At the PBEsol+DMFT level, Ti₂InC MAX phase shows a maximum dynamically screened moment of a d shell in the paramagnetic state of 0.051 μ_B, a max. d-shell μ_inst of 1.564 μ_B and a quasiparticle mass enhancement of 1.140.
According to B1WC, GaSn₃C₃N in #6 has a computed smallest direct gap of 1.471 eV.
According to r²SCAN, Mg₂AuSn in #123 has an atomic volume of 20.5 Å3/atom.
At the r²SCAN level, FrPbF₃ in #161 shows a hole conductivity effective mass (directional harmonic mean) of 0.558 m0.
According to LDA, MgHg₃SeTe₃ in #160 (+1.6% biaxial strain in the (0001) plane) has an atomic volume of 32.6 Å3/atom.
At the HSE level, ZnLaPtAu in #160 shows a mean density of states in a window of roughly ±0.2 eV centred on EF of 0.369 states/eV per atom and a mean carrier speed at the Fermi energy of 7.194 10⁵ m/s.
According to SevenNet-0 (machine-learned potential), TbSH in #129 has an atomic volume of 15.8 Å3/atom.
At the PET-OMat-S (machine-learned potential) level, SnSi3O8 in Pmmm shows a G_VRH of 142.3 GPa, a VRH Young's modulus of 354.6 GPa, a Poisson's ratio (Hill) of 0.246, an isotropic aggregate VP of 9.216 km/s, a transverse acoustic velocity vT in polycrystalline form of 5.349 km/s and a Debye temperature derived from elastic moduli of 843.1 K.
In experiments on unstrained SiC (3C, F-43m), the electronic permittivity is 6.52 (300 K). In experiments on unstrained SiC (cubic, F-43m), the refractive index is 2.65 (at 589 nm). According to LDA, 3C-silicon carbide in #216 (+0.75% shear strain between [110] and [001]) has an average high-frequency dielectric constant of 6.966 and a zero-frequency electronic refractive index (directional average) of 2.639.
According to GGA-PBEsol, TiMg in #129 has an atomic volume of 19.0 Å3/atom.
According to r²SCAN, CaCu2SiSe4 in I-42m (on the lattice of CaCu2SiS4) has a lowest optical-branch frequency at the BZ center (negative for an imaginary mode) of -52.90 cm-1, an average high-frequency dielectric constant of 7.414 and a zero-frequency electronic refractive index (directional average) of 2.723.
According to GGA-PBEsol, ordered Al₁.₅Ga₀.₅O₃ in #8 has a G_VRH of 93.42 GPa, a VRH Young's modulus of 240.3 GPa, a highest zone-center phonon frequency of the computed cell of 800.4 cm-1, a mixing energy relative to Ga₂O₃ and Al₂O₃ in the C2/m structure of 16.32 meV per atom, a Poisson's ratio (Hill) of 0.286 and an isotropic aggregate VP of 8.623 km/s.
According to vdW-DF3-opt2, Ni₂CuIn in #123 has a direction-averaged ρλ of 15.80 10⁻¹⁶ Ω m², a ρλ perpendicular to the c-axis of 20.11 10⁻¹⁶ Ω m², a bulk resistivity × MFP, c direction of 11.05 10⁻¹⁶ Ω m², a Poisson's ratio (Hill) of 0.313, an isotropic aggregate VP of 5.087 km/s and a transverse acoustic velocity vT in polycrystalline form of 2.653 km/s.
At the PET-MAD-S 1.6 (machine-learned potential) level, barium hexafluoroplumbate in #148 (+6.75% shear strain between [1-100] and [0001]) shows an E_strain of 3.161 meV per atom and a shearing stress of 1.020 GPa.
At the GGA-PBEsol level, Ba₃LaO₄ in #139 shows a lowest optical-branch frequency at the BZ center (negative for an imaginary mode) of -59.55 cm-1.
At the LDA level, TaSiGe in #153 shows an atomic volume of 14.8 Å3/atom.
According to r²SCAN, Au₄MnCu in #10 has a total magnetic moment per atom of 0.74 μ_B/atom.
At the HSE level, MnCoSi₄ in #123 shows a lowest optical-branch frequency at the BZ center (negative for an imaginary mode) of 107.7 cm-1.
According to WC, ZrPdAl in #194 (on the lattice of ZrNiAl) has a mean density of states in a window of roughly ±0.2 eV centred on EF of 0.425 states/eV per atom.
At the MACE-MPA-0 (machine-learned potential) level, BaPtBiO6 in P312 shows an atomic volume of 17.3 Å3/atom.
According to PET-OMAD-S (machine-learned potential), NiCu₂Al in #123 (remark: without LO-TO splitting) has an ω_max(Γ) of 315 cm-1.
According to DD-r2SCANH, RbCu₂AgTeSe in #8 has a computed band gap of 2.98 eV.
According to GGA-PBEsol, IrCu₄Al₃ in #156 has an atomic volume of 13.2 Å3/atom.
At the GGA-PBEsol level, BaHfP2O8 in P-3m1 shows a lowest optical-branch frequency at the BZ center (negative for an imaginary mode) of -49.57 cm-1, an average high-frequency dielectric constant of 3.063, a zero-frequency electronic refractive index (directional average) of 1.750 and a refractive index difference ne − no of -0.002.